With PBEsol, we obtain for the neutral Se_S defect (site 2 of 5) in a sheet of Hf2SnS5Se (27-atom simulation cell) (remark: doubtful) a CBM depth below vacuum of 5.46 eV.
Calculations on the (110) surface of Ag2PbBr4 (C2/m) (8.5 Å film) with SG4 yield a CBM depth below vacuum of 3.36 eV.
Calculations on a free-standing 2D crystal of alpha-tin(II) oxide (P4/nmm) (2L) with rev-vdW-DF2 yield a CBM depth below vacuum of 3.55 eV. Measurements on SnO (P4/nmm) find an electron affinity of 3.8 eV (printed film about 4 nm thick, UPS).
With PBEsol, we obtain for the (010) CuSnBiTe3 surface (P2_1/m) (film thickness 4.2 Å) a CBM depth below vacuum of 3.88 eV.
With mBEEF, we obtain for the (100) KLi2SbSe4 surface (I-42m) (film thickness 3.5 Å) a CBM depth below vacuum of 3.88 eV.
Calculations on the (100) ZrTi2GeO8 surface (Cmm2) (film thickness 9.7 Å) with LDA yield a CBM depth below vacuum of 6.56 eV.
Calculations on the (11-20) ordered Ga0.5Al0.5Bi surface (R3m) (film thickness 4.5 Å) with PBEsol yield a CBM depth below vacuum of 3.72 eV.
Calculations on the (010) ordered Hg0.5Zn0.5S surface (Pna2_1) (film thickness 15.9 Å) with EV93 yield a CBM depth below vacuum of 3.88 eV.
Calculations on the (010) ordered In0.2Al0.8As0.4Sb0.6 surface (Cm) (film thickness 8.5 Å) with rMS-RPBEl yield a CBM depth below vacuum of 3.93 eV.
Calculations on the (11-20) surface of AcScTeO6 (P312) (8.0 Å film) with r²SCAN yield a CBM depth below vacuum of 4.09 eV.
With WC, we obtain for the (001) surface of ZnO2 (Pa-3) (7.3 Å film) a CBM depth below vacuum of 3.16 eV.
Calculations on the (001) Zn2ZrF8 surface (C2/m) (film thickness 12.8 Å) with r²SCAN yield a CBM depth below vacuum of 3.23 eV.
Calculations on the (101) SrGaAlSe4 surface (P4/nbm) (film thickness 9.6 Å) with HSE06 yield a CBM depth below vacuum of 3.40 eV.
Calculations on the (010) surface of SrScCuTe3 (P21/m) (4.2 Å film) with PBEsol yield a CBM depth below vacuum of 3.42 eV.
Calculations on a free-standing 2D crystal of ordered HfS0.5Se1.5 with HSE06 yield a CBM depth below vacuum of 4.84 eV.
Calculations on the (100) surface of Cs2SnHg2Te4 (C2/m) (8.1 Å film) with vdW-DF3-opt2 yield a CBM depth below vacuum of 3.65 eV.
Calculations on the (110) surface of RbCl2F (P4/mmm) (16.8 Å film) with PBEsol yield a CBM depth below vacuum of 3.84 eV.
Calculations on a free-standing 2D crystal of arsenic dioxide (AsO2) (Pnma) (2L) with r²SCAN+D4 yield a CBM depth below vacuum of 4.88 eV.
With r²SCAN, we obtain for the (110) SrMnZrN3 surface (P2_1/m) (film thickness 9.0 Å) (remark: doubtful) a CBM depth below vacuum of 2.74 eV.
With r²SCAN+D3(BJ), we obtain for a free-standing 2D crystal of ZrTeS4 (C2/m) (3L) a CBM depth below vacuum of 4.82 eV.
Calculations on the (010) ordered In0.8Al0.2N surface (Cm) (film thickness 6.9 Å) with r²SCAN+D3(BJ) yield a CBM depth below vacuum of 4.47 eV.
With AM05, we obtain for the (101) LaAuO surface (P4/nmm) (film thickness 10.6 Å) a CBM depth below vacuum of 3.11 eV.
Calculations on a free-standing 2D crystal of Hf2TiSnS8 (C2/m) (1-layer slab) with optB88-vdW yield a CBM depth below vacuum of 6.17 eV.
With r²SCAN, we obtain for the (010) surface of Ga2AlB2As5 (Cm) (3.7 Å film) a CBM depth below vacuum of 3.93 eV.
Calculations on the (11-20) SrCuBi surface (P-6m2) (film thickness 9.1 Å) with r²SCAN+rVV10+SOC yield a CBM depth below vacuum of 3.28 eV.
Calculations on the (11-20) ordered K0.5Na0.5HgBr3 surface (R-3) (film thickness 7.1 Å) with r²SCAN yield a CBM depth below vacuum of 4.03 eV.
With HISS, we obtain for the (100) FrRb4H5 surface (Immm) (film thickness 6.4 Å) a CBM depth below vacuum of 0.88 eV.
Calculations on a free-standing 2D crystal of Pd2S3 (Pmmn) (2L) with r²SCAN yield a CBM depth below vacuum of 4.67 eV.
With HISS, we obtain for a free-standing 2D crystal of SrThBr6 (Pmma) (1-layer slab) a CBM depth below vacuum of 3.58 eV.
With r²SCAN+D3(BJ), we obtain for a free-standing 2D crystal of cupric sulfate (CuSO4) (P2_1/m) (3L) (remark: not the ground state) a CBM depth below vacuum of 6.60 eV.
Calculations on a (100) film of Fe2O3 (about 10 Å thick, with Al for the outermost Fe) with r²SCAN (remark: doubtful) yield a CBM depth below vacuum of 5.07 eV.
Calculations on the (0001) NiGeO3 surface (R-3) (film thickness 13.6 Å) with HISS yield a CBM depth below vacuum of 1.59 eV.